Calculated properties

the reaction CH2C(CH2)NCHCHN* → CH2C(CH2)N* + CHCHN* on Al-terminated NiAl(100) by r2SCAN+rVV10//rev-vdW-DF2 (remark: the same calculation in rev-vdW-DF2 missed its lab check) → activation energy from the adsorbed reactant 1.37 eV
2×1-reconstructed Si(100) slab with both atoms of every dimer singly H-terminated, surface Si atom (bonded to H and 3 Si, and to Ni of the adsorbate; 0.2 Å below the adsorbate-free surface's top heavy atom) beside the adsorbed product of the step Si-H* + Ni(iPr-amd)2 → Si-Ni(iPr-amd)* + HiPr-amd (iPr-amd = N,N'-diisopropylacetamidinato), adsorbate coverage of 0.85 per nm² by r2SCAN+rVV10 (remark: the product may have lower forms) → Si–H bond length 1.60 angstrom, minimum bond distance r<sub>min</sub>(Si–Si) 2.32 angstrom, maximum bond distance r<sub>max</sub>(Si–Si) 2.33 angstrom, r(Si_surf–Ni_ads) 2.37 angstrom
bare NiSi(010), in the setting Pnma, whose b is the shortest axis, N atom (bonded to C and W, and to Si of the surface) of intact adsorbed W(NtBu)2(NMe2)2, coverage 0.44 per nm² by PBEsol ΔSCF on r2SCAN+rVV10 geometries (remark: not checked against measurements; the thin slab distorts; the surface is metastable, as it has a lower form; partly dissociated, with a bond stretched by over 18%) → core-level N 1s binding-energy shift (relative to N bonded to C and W in gaseous W(NtBu)2(NMe2)2, after adding the adsorbate-free surface's work function) 0.10 eV
reaction Rh(CH2CHCHCH2)(Cp)* → Rh(CH2CHCHCH)(Cp)* + H* on Rh(111) precovered with 12.7 H per nm², supercell area of 1.57 nm² by RPBE//rev-vdW-DF2 → E<sub>TS</sub> − E(gas-phase reactant) 1.73 eV
aluminum nitride, nitrogen vacancy defect neighboring aluminum-site calcium, total magnetization (μB): 1 for q = -1, 0 for q = -2 by DD-r2SCAN → (2−/1−) level relative to the valence band maximum 5.87 eV, (2−/1−) level's depth below the conduction band minimum 0.78 eV
gaseous ZrH(iPr)2, name: hydridodiisopropylzirconium by ωB97M-V//ωB97X-D3(BJ) (remark: not checked against measurements) → adiabatic IP (cation undergoes rearrangement) 5.20 eV
HfO<sub>2</sub> on InGaZn<sub>4</sub>O<sub>7</sub> (both amorphous), Zn atom (bonded to 2 O at 2.07 to 2.19 Å and 1 Hf at 3.23 Å; 1.7 Å from the defect's centre; 1.9 Å into the amorphous HfO2 from the interface) at an O vacancy (charge 0; 3.1 Å into the amorphous HfO2 from the interface) in a stack by r2SCAN ΔSCF on HSE06 geometries (remark: atoms' shifts narrowly missed their lab check; one small model of the interface; includes a wider rearrangement of the stack) → ΔBE (Zn 2p, same atom, with defect minus without) -0.49 eV
six-coordinate site of α-AlF<sub>3</sub>(01-12), reaction Al* + 3 F* + DME(g) → Al vacancy + AlF3(DME)(g) (DME = 1,2-dimethoxyethane) at a top Al atom (originally bonded to 6 F), 1.92 nm² supercell by ωB97M-V//r2SCAN+rVV10 (remark: not checked against measurements) → energy of the overall reaction per atom removed 3.81 eV